Computed values

According to r²SCAN, rhombohedral CKN [R-3m] has a pressure derivative of the average refractive index (dn/dP) of 21.21 10⁻³ per GPa, a maximum stress-optic constant C of 32.84 per TPa and a maximum acousto-optical figure of merit n⁶p²/(ρv³) for longitudinal sound waves of 8.60 10⁻¹⁵ s³/kg.
At the r²SCAN level, monoclinic ClS2ScTl2 [P21/m] shows a bulk modulus K of 28 GPa.